Calculated properties

BaZn$_{2}$As$_{2}$ [P-3m1]
functional: vdW-DF-C09
formation energy from the elements: -0.6 eV per atom

VAu$_{2}$ [P6/mmm]
functional: DFT-r2SCAN
remark: not the ground state; doubtful
formation energy from the elements: 0.1 eV per atom

Mg$_{2}$Cd$_{2}$S$_{3}$Se [Cmm2]
functional: DFT-PBEsol
formation energy from the elements: -1.0 eV per atom

Co$_{4}$STe$_{3}$ [P4mm]
functional: TM
remark: doubtful: it includes the strain energy of another functional's geometry
formation energy from the elements: -0.2 eV per atom

Zr$_{2}$PtS$_{4}$Se$_{2}$ [Cm]
functional: PET-MAD-S 1.6+D3(BJ) (machine-learned potential)
formation energy from the elements: -1.3 eV per atom

Hf$_{6}$ZnAl$_{5}$ [Cmmm]
functional: BEEF-vdW
remark: doubtful: it includes the strain energy of another functional's geometry
formation energy from the elements: -0.3 eV per atom

Ge4SnS3Te2 [R3m]
functional: optB88-vdW
remark: doubtful: it includes the strain energy of another functional's geometry
formation energy from the elements: -0.3 eV per atom

Sn$_{7}$Ge$_{7}$Si$_{2}$ [P3m1]
functional: PET-MAD-S 1.6 (machine-learned potential)
formation energy from the elements: 0.1 eV per atom

palmierite-type Ba3Nb2O8 [R-3m]
functional: DFT-HSE06
formation energy from the elements: -3.1 eV per atom

strontium hexaboride [Pm-3m]
functional: DFT-r2SCAN
formation energy from the elements: -0.5 eV per atom
experimental value: formation enthalpy -50.4 kcal/mol (298 K)

Li$_{2}$HPS$_{4}$ [P1]
functional: r²SCAN+D3(BJ)
remark: doubtful: it includes the strain energy of another functional's geometry
formation energy from the elements: -0.8 eV per atom

infinite-layer CaCuO$_{2}$
functional: RPA@r²SCAN
formation energy from the elements: -2.0 eV per atom

NbMoTe4 [Amm2]
functional: rev-vdW-DF2
formation energy from the elements: -0.3 eV per atom

Na$_{2}$CdBr$_{4}$ [Cmmm]
functional: DFT (LDA)
formation energy from the elements: -1.5 eV per atom

Ti$_{5}$NbC$_{2}$As$_{2}$ [Amm2]
functional: PET-OMat-S (machine-learned potential)
formation energy from the elements: -0.9 eV per atom

Ti$_{4}$N$_{5}$ [I4/m]
functional: N12
remark: doubtful: it includes the strain energy of another functional's geometry
formation energy from the elements: -1.3 eV per atom

MoNi$_{3}$Ge$_{2}$Si$_{2}$ [Amm2]
functional: DFT (LDA)
remark: doubtful: it includes the strain energy of another functional's geometry
formation energy from the elements: -0.2 eV per atom

MnCoGe [I4mm]
functional: DFT-PBEsol
formation energy from the elements: 0.0 eV per atom

AlB2N2As [Fmm2]
functional: LAK
remark: doubtful: it includes the strain energy of another functional's geometry
formation energy from the elements: -0.5 eV per atom

Pt$_{2}$Ni$_{3}$B$_{2}$ [C2/m]
functional: OFR2
formation energy from the elements: -0.3 eV per atom

YScN$_{2}$ [C2/m]
functional: WC
remark: doubtful: it includes the strain energy of another functional's geometry
formation energy from the elements: -1.9 eV per atom

VMo5N3 [P3m1]
functional: r²SCAN+SOC
formation energy from the elements: -0.4 eV per atom

GaAl$_{2}$B$_{2}$Sb$_{5}$ [R3m]
functional: r²SCAN+D3(BJ)
formation energy from the elements: 0.2 eV per atom

SrMg$_{2}$Zn$_{6}$ [Immm]
functional: DFT-PBEsol
formation energy from the elements: -0.1 eV per atom

CaAlCl$_{6}$ [Fm-3m]
functional: DFT-HSE06
remark: doubtful: it includes the strain energy of another functional's geometry
formation energy from the elements: -1.5 eV per atom

TlAsP$_{2}$S$_{6}$ [P2$_{1}$]
functional: DFT (LDA)
remark: doubtful: it includes the strain energy of another functional's geometry
formation energy from the elements: -0.3 eV per atom

Sc3Co2Ag3 [P-62m]
functional: MS-PBEl
formation energy from the elements: -0.2 eV per atom

FrRb$_{2}$TaTe$_{4}$ [P-42m], P222 order with 67% unlike pairs
functional: DFT-HSE06
formation energy from the elements: -0.9 eV per atom

Ag$_{5}$CoAl$_{4}$ [P4/mmm]
functional: PET-OMat-S (machine-learned potential)
formation energy from the elements: 0.1 eV per atom

HgP$_{2}$ [R3m]
functional: RPA@r²SCAN
formation energy from the elements: 0.0 eV per atom

SbB3P3As [Cm]
functional: DFT-PBEsol
formation energy from the elements: 0.2 eV per atom

CdZn$_{3}$Te$_{4}$ [I-42m]
functional: PET-OMAD-S+D3(BJ) (machine-learned potential)
formation energy from the elements: -0.3 eV per atom